First-principles data

Q: What does DFT (PBEsol) give for O3-potassium chromium disulfide (-1.2% biaxial strain in the (0001) plane)?
A: The magnetization M is 0.75 μ_B/atom.

Task: estimate the r2SCAN meta-GGA result for NaNiO₈Si₃ in P1̄.
Answer: magnetization M 0.00 μ_B/atom

Q: What does DFT (PBEsol) give for LaVO3 in Pm-3m (at 2 GPa)?
A: The magnetization M is 0.03 μ_B/atom.

Q: What does DFT (PBEsol) give for HoOs₂Sn₂ in I4/mmm (at 1 GPa)?
A: The magnetization M is 0.72 μ_B/atom.